Calculated properties

Crystal & Symmetry & Method & Result \\
\hline
V2Ir5Pd & Amm2 & r2SCAN & resistivity times mean free path along worst axis 15.9 ×10⁻¹⁶ Ω m² \\
Y5Ga2Sb & I4/mcm, #140 & r2SCAN & colour CIELAB (L*) 74; colour CIELAB (a*) 1; colour CIELAB (b*) 13; colour CIELAB (C*) 13 \\
HfTe & Pnma & r2SCAN & states at the Fermi level 0.33 per eV per atom \\
GaV4Te4Se4 & F-43m, #216 & r²SCAN shifted to the HSE06 gap & direct absorption at 589 nm 15 per μm; efficiency of an ideal solar cell 0.5 μm thick by direct absorption 11.5 % \\
Ba2Au2Al6Ge3 & I4mm, #107 & r2SCAN & states at the Fermi level 0.22 per eV per atom \\
Ca3Pd3Al8 & C2/m, #12 & r2SCAN & elastic constant (C44) 54.5 GPa; elastic constant (C55) 37.4 GPa; elastic constant (C66) 47.5 GPa; elastic constant (C15) -3.9 GPa; elastic constant (C25) -14.3 GPa; elastic constant (C35) 14.6 GPa \\
Sc3AgAl2 & P4/mmm, #123 & r2SCAN & field gradient Vzz (Ag) 0.51 ×10²¹ V/m²; field gradient's asymmetry (Ag) 0.00; field gradient Vzz (Al) -1.27 ×10²¹ V/m²; field gradient's asymmetry (Al) 0.00; quadrupole coupling size (Al) 4.49 MHz; highest NQR line (Al) 1.35 MHz \\
Ba2Pt3Zn & Pmm2 & r2SCAN & electrons per atom (filled shells, Ba 5p) 6.0; band centre from the Fermi level (filled shells, Ba 5p) -13.53 eV; electrons per atom (filled shells, Pt 5d) 9.3; band centre from the Fermi level (filled shells, Pt 5d) -2.90 eV; electrons per atom (filled shells, Zn 3d) 10; band centre from the Fermi level (filled shells, Zn 3d) -7.36 eV \\
Na3NiMn3S8 & R-3m, #166 & r2SCAN & net magnetic moment 0.18 μB/atom \\
C32H28N2O6S2 & P-1, #2 & r²SCAN+rVV10 & electrons per atom (filled shells, N 2p) 3.1; band centre from the valence band top (filled shells, N 2p) -5.92 eV; electrons per atom (filled shells, S 3p) 3.7; band centre from the valence band top (filled shells, S 3p) -4.08 eV \\
LaCu2In & Fm-3m, #225 & r2SCAN & elastic constant (C11) 131 GPa; elastic constant (C12) 52.9 GPa; elastic constant (C44) 17.0 GPa \\
Ca6Si2N & Fm-3m, #225 & r2SCAN & electrons outside the atoms per formula unit 0.51 \\